Simulation summary

We ran transition-state theory on r2SCAN+rVV10 on bis(cyclopentadienyl)cobalt adsorbed on a full inhibitor layer of (dimethylamino)trimethylsilane (bound by SiMe3(NMe2) + H* → SiC3H9* + C2H7N; 0.7 per nm²) on model SiOCH: methylated a-SiO2, 2.8 Si-CH3 nm⁻², 1.4 OH nm⁻² (1.45 nm² cell) (remark: not checked against measurements; one patch of a glass that a learned potential made; the slab may have a lower form; with estimated vibrations) and found that its Arrhenius desorption activation energy of the intact molecule at 250 °C is 0.48 eV, its base-10 logarithm of the Arrhenius A factor for non-dissociative desorption in s⁻¹ at 250 °C is 16.2, its log10 of the first-order rate constant for molecular desorption in s⁻¹ at 150 °C is 10.4, its log10 of the first-order rate constant for molecular desorption in s⁻¹ at 250 °C is 11.5 and its log10 of the first-order rate constant for molecular desorption in s⁻¹ at 350 °C is 12.3.

When bis(ethylcyclopentadienyl)ruthenium adsorbed on a full inhibitor layer of 3-hexyne (bound by hexyne → C6H9* + ½ H2; 3.4 per nm²) on bare W(110) (1.48 nm² cell) is calculated with transition-state theory on rev-vdW-DF2//r2SCAN+rVV10 (remark: not checked against measurements; with estimated vibrations), the Arrhenius desorption activation energy of the intact molecule at 250 °C is 0.56 eV, the log10 of the first-order rate constant for molecular desorption in s⁻¹ at 150 °C is 11.5 and the log10 of the first-order rate constant for molecular desorption in s⁻¹ at 250 °C is 12.9.

When bis(2,4-dimethylpentadienyl)ruthenium adsorbed on bare ruthenium(0001) (1.01 nm² cell) is calculated with transition-state theory on r2SCAN+rVV10 (remark: crowded by its periodic images; the adsorbed molecule has a nearly broken bond), the Arrhenius desorption activation energy of the intact molecule at 250 °C is 3.93 eV, the base-10 logarithm of the Arrhenius A factor for non-dissociative desorption in s⁻¹ at 250 °C is 19.7, the log10 of the first-order rate constant for molecular desorption in s⁻¹ at 150 °C is -27.1, the log10 of the first-order rate constant for molecular desorption in s⁻¹ at 250 °C is -18.2, the log10 of the first-order rate constant for molecular desorption in s⁻¹ at 350 °C is -12.1 and the log10 of the first-order rate constant for molecular desorption in s⁻¹ at 450 °C is -7.8.

When MoCl5 adsorbed on a full inhibitor layer of dichlorodimethylsilane (bound by SiMe2Cl2 + H* → SiC2H6Cl* + HCl; 2.6 per nm²), less one molecule per cell, on non-crystalline Si3N4 with 4.3 surface NH2 and 4.3 surface NH per square nanometer (1.16 nm² cell) is calculated with transition-state theory on r2SCAN+rVV10 (remark: not checked against measurements; one patch of a glass that a learned potential made; the slab has a lower form; with estimated vibrations), the Arrhenius desorption activation energy of the intact molecule at 400 °C is 1.19 eV, the base-10 logarithm of the Arrhenius A factor for non-dissociative desorption in s⁻¹ at 400 °C is 19.1, the log10 of the first-order rate constant for molecular desorption in s⁻¹ at 250 °C is 7.7, the log10 of the first-order rate constant for molecular desorption in s⁻¹ at 400 °C is 10.2 and the log10 of the first-order rate constant for molecular desorption in s⁻¹ at 550 °C is 11.8.